Calculations on a 2D sheet of manganese diiodide with LDA+U yield a net magnetic moment μ of 1.67 Bohr magnetons per atom.
With LAK, we obtain for HfZr2VN4 [P4mm] a net magnetic moment μ of 0.30 Bohr magnetons per atom.
Calculations on Fe9Pt2Pd [P4/mmm] with revTPSS yield a net magnetic moment μ of 2.14 Bohr magnetons per atom.
Calculations on F6LiNiRh [P42nm] with r²SCAN yield a net magnetic moment μ of 0.22 Bohr magnetons per atom.